| Formula | Functional | Remark | Result |
|---|---|---|---|
| Se₀.₆₅Si₀.₃₅ glass | r2SCAN+rVV10 | a learned potential made the glass; this method failed its lab check; its conductivities tend to be low | Allen–Feldman thermal conductivity κ_AF at T = 600 K 0.183 W m-1 K-1 |
| Sn₀.₅Si₀.₃Ge₀.₂O₂ glass | r2SCAN+rVV10 | a learned potential made the glass; this method failed its lab check; its conductivities tend to be low | Allen–Feldman thermal conductivity κ_AF at T = 100 K 0.357 W m-1 K-1; Allen–Feldman thermal conductivity κ_AF at T = 150 K 0.463 W m-1 K-1; Allen–Feldman thermal conductivity κ_AF at T = 200 K 0.531 W m-1 K-1; Allen–Feldman thermal conductivity κ_AF at T = 250 K 0.578 W m-1 K-1; Allen–Feldman thermal conductivity κ_AF at T = 400 K 0.655 W m-1 K-1; Allen–Feldman thermal conductivity κ_AF at T = 500 K 0.681 W m-1 K-1 |